Calculated properties

Compound, System, Theory, Remark, Result
M-phase (P21/c) Hf0.5Zr0.5O2 (-111) film with 5 layers of metal ions and vacuum on both sides, "interleaved Hf and Zr planes, top and bottom surfaces each with 6 H2O adsorbed per 44 Å² cell", r²SCAN+rVV10, this method missed its lab check, "specific surface energy (mean of both faces, relative to the crystal and free H2O at 0 K) -1.0 J m⁻²; integral adsorption energy per H2O, starting from the uncovered film (negative for exothermic uptake) -1.093 eV"
vacuum-separated ZrO2 (010) slab containing 6 cation planes and constructed from the antipolar orthorhombic structure (space group Pbca), "2 O replaced with 2 NH per face per 51 Å² surface unit cell, indices based on a 10.1 × 5.3 × 5.1 Å unit cell", r²SCAN+rVV10, not checked against measurements, "specific surface energy (mean of both faces, relative to the crystal and free NH3 and H2O at 0 K) 2.6 J m⁻²; E_form referenced to monoclinic P21/c bulk and free molecular NH3 and H2O at 0 K 721.9 meV per cation; energy of the uncleaved crystal above the bulk monoclinic phase (space group P21/c) 21.0 meV per cation; substitution energy relative to the clean slab, per O replaced by NH, with NH3 as reactant and H2O as by-product (negative if exothermic) 1.049 eV"
Pca2_1 HfO2 (011) slab in vacuum (6 cation layers), "c-axis polarization, 37 Å² cell, 3 H2O added to each surface, 1 H⁺ relocated from the positively poled to the negatively poled surface", one-shot HSE06 on r²SCAN+rVV10 orbitals and geometries, not checked against measurements, "specific surface energy (mean of both faces, relative to the crystal and free H2O at 0 K) -0.1 J m⁻²; E_rel w.r.t. monoclinic P21/c bulk and H2O(g) at 0 K 43.0 meV per cation; energy of the uncleaved crystal above the bulk monoclinic phase (space group P21/c) 71.9 meV per cation; E_ads(H2O) per cell vs. the bare slab (negative = favourable) -8.702 eV"
"anatase TiO2 (101) (bulk I41/amd, free-standing slab, 4 cation layers)", "2×1 supercell, 2 × (O adsorbed as peroxide) per 39 Å² cell on each surface", r²SCAN+rVV10, not checked against measurements, "specific surface energy (mean of both faces, relative to the crystal and free O2 at 0 K) 1.4 J m⁻²; peroxide formation energy per added O, referenced to the clean slab and O2 (negative = exothermic) 0.636 eV; magnitude of the vacuum-level offset between the two faces 0.01 eV; change in ionization potential relative to the bare film (from the bulk VBM, averaged over both surfaces) -0.06 eV"